First-principles data

According to r2SCAN+rVV10 shifted to the HSE06 gap, C12H15N3S (P-1) has an onset of direct absorption at 1 per μm of 4.06 eV, a calculated onset above band gap of 0.22 eV, an onset of direct absorption at 10 per μm of 4.40 eV, a direct absorption at 589 nm of 0.00 per μm and an efficiency of an ideal solar cell 0.5 μm thick by direct absorption of 0.0 %.
According to r²SCAN, CaLa$_{4}$Au$_{5}$ (No. 123) has a unscreened plasma energy of free electrons of 4.58 eV, a least unscreened plasma energy over polarisations of 3.78 eV, a lowest plasmon of 11.65 eV, a plasmonic quality −ε1/ε2 at 633 nm of 0.50, a sunlight absorbed by an opaque piece of 36 % and a daylight through a 10 nm film of 40 %.
According to r2SCAN+rVV10, Tl$_{3}$Ce$_{2}$NdS$_{6}$ (No. 12) has a net moment without the 4f moments of Nd of 2 μB per formula unit and a magnetisation without the 4f moments of Nd of 0.069 T.
According to r2SCAN+rVV10, SrSnBi$_{2}$ (No. 123) has a field gradient Vzz (Bi) of 64.0 ×10²¹ V/m², a field gradient's asymmetry (Bi) of 0.09, a quadrupole coupling size (Bi) of 653 MHz and a highest NQR line (Bi) of 109 MHz.